Computed values

[r2SCAN] substitutional magnesium on an molybdenum site in a-MoN, mean across local environments, one per site (remark: not checked against measurements; a learned potential made the glass; other atoms move most in some hops; sites were chosen for an easy hop of the host's atom): migration barrier into a neighboring Mo vacancy = 0.44 eV
[RPBE//r2SCAN+rVV10] otherwise clean Ge(001)-2×1, strained by −1.5% in its plane, reaction SiH2Cl* → SiH2* + Cl* (decomposition of an adsorbed fragment; the group's Cl moves to a surface Ge atom that is three or more bonds from its site, and its Si atom bonds to a surface Ge atom that is two bonds from its site) at the two atoms of one dimer (Ge-SiH2Cl and Ge-Cl), 2.48 nm² cell (remark: not checked against measurements; the reference surface relaxed to a lower form): reaction energy to the product at the most stable site found = 0.12 eV
[PBE0-D3(BJ)//ωB97X-D3(BJ)] gas-phase dissociative electron attachment e⁻ + TeCl(OSiMe3) → Te(OSiMe3)⁻ + Cl (remark: not checked against measurements): 0 K thermochemical limit for the reaction = 0.80 eV
[TASK] N vacancy close to the Si(001)/Si₃N₄ interface, 0.5 Å on the Si side of interface 2, site bonded to 3 Si atoms (remark: one site in one model; shallow levels aren't counted; the carrier is trapped on other atoms nearby; its rebonding leaves an atom further out short of a bond): stable charge state at the Si VBM = 0.00 e
[DD-r2SCAN] low quartz (silicon(IV) oxide), interstitial fluorine adjacent to a nitrogen dopant on an oxygen site, overall spin moment 1 μB when the defect charge is +1, 0 μB when it is 0 (remark: such values missed their lab check): vertical PL energy, conduction band electron captured by the defect at q = +1 = 5.45 eV, vertical photoionization energy for electron emission from charge state 0 = 8.79 eV, vertical emission energy for radiative capture of a hole by the defect in charge state 0 = 1.79 eV, Franck-Condon photoionization energy for hole release from charge +1 = 5.13 eV
[r2SCAN+rVV10 on rescaled r2SCAN geometries] NbB2 (space group P6/mmm), Cl trapped at a vacancy of Nb, Cl next to 10 B and 2 Nb, including the vacancy's formation, Cl taken from HCl with release of H2, removed Nb referred to the pure element (remark: not checked against measurements; the real crystal is probably full of vacancies, unlike this ideal one): heat of solution without zero-point correction = 8.41 eV, solution energy E_sol with r²SCAN ZPE = 8.41 eV
[rev-vdW-DF2] CHCHC/Ir(100) (remark: this method missed its lab check): formation energy relative to CH₄(g) and H₂(g) = 2.60 eV
[r2SCAN] amorphous oxide with a metal composition of In:Ga:Zn = 1:3:2, Zn atom (neighbours O at 1.92, 1.97, 2.00 and 2.20 Å; nearest metal Ga at 2.89 Å; 2.12 Å from the defect) at an O vacancy (charge +2; the missing O was bonded to 2 Ga and 1 Zn; nearest metals Ga at 1.9 Å, Zn at 2.1 Å, Ga at 2.6 Å, Ga at 3.2 Å and Zn at 3.3 Å) (remark: such values missed their lab check; a learned potential made the glass): ⁶⁷Zn quadrupolar coupling constant C_Q = 56.8 MHz, EFG tensor asymmetry = 0.26
[RPBE on rescaled r2SCAN geometries] VSi2 (space group P6222), P trapped at a vacancy of V, P next to 8 Si and 4 V, one Si atom moved from its own site to a site of V, including the vacancy's formation, P taken from P2 gas, removed V referred to the pure element (remark: not checked against measurements): heat of solution without zero-point correction = 3.32 eV, solution energy E_sol with r²SCAN ZPE = 3.36 eV
[r2SCAN with HSE06 band edges] Aurivillius-phase strontium bismuth tantalum oxide (space group Cmc2₁), carbon dopant on a strontium site (remark: a further charge may be stable): q_max (stable charge states) = 2 e, minimum stable charge state = 0.00 e
[RPBE//rev-vdW-DF2] dissociation of adsorbed MoOBr into adsorbed MoBr and O on Mo/Si-terminated tetragonal MoSi₂(110) (remark: this method puts whole depositions too far uphill): reaction energy at infinite separation of the adsorbed species = 0.63 eV
[PBEsol on HSE06 geometries] tetragonal SrTiO3 (space group I4/mcm), Rh on Ti's site, charge +1, spin 1, about C1 symmetry, nucleus: Rh with 6 O at 1.86 to 1.99 Å, part of the defect and with the most spin (remark: some of the distortion may be the host's own): Voronoi spin population of the atom = 0.965 electrons
[r2SCAN with a full core hole] non-crystalline Ga-Zn oxide of metal composition Ga:Zn = 5:1, O atom (neighbours Ga at 1.91 Å (which has 4 O), Ga at 1.92 Å (4 O), Ga at 1.95 Å (5 O); 1.63 Å from the defect) at an O vacancy (charge +2; the missing O was bonded to 2 Ga and 1 Zn; nearest metals Ga at 1.8 Å, Zn at 2.4 Å, Ga at 2.5 Å, Ga at 3.2 Å and Ga at 3.5 Å) (remark: such values missed their lab check; a learned potential made the glass): defect-induced shift of the same atom's O K-edge onset = -0.26 eV, O K-edge XAS centroid shift vs. the same atom in the defect-free structure = -0.05 eV
[LAK + defect scattering theory] cubic Al₂Ca (space group Fd3̄m), missing aluminum atom adjacent to interstitial oxygen (remark: not checked against measurements): dρ_0/dc (c → 0) = 26.0 μΩ cm per at.%
[r2SCAN+rVV10//rev-vdW-DF2] elementary step SiI₂OH* + * → SiIOH* + I* on Mo₅Si₃(110) with Si termination (remark: the same calculation in rev-vdW-DF2 missed its lab check): intrinsic activation energy of the surface step, from the adsorbed reactant = 0.33 eV
[rev-vdW-DF2] reaction TiCpCl3* → TiCpCl2* + Cl* on Si-terminated C54-TiSi2(111) precovered with 5.1 I per nm², slab cell with a surface area of 1.36 nm² (remark: this method missed its lab check on clean surfaces' barriers): intrinsic activation energy of the surface step, from the adsorbed reactant = 0.57 eV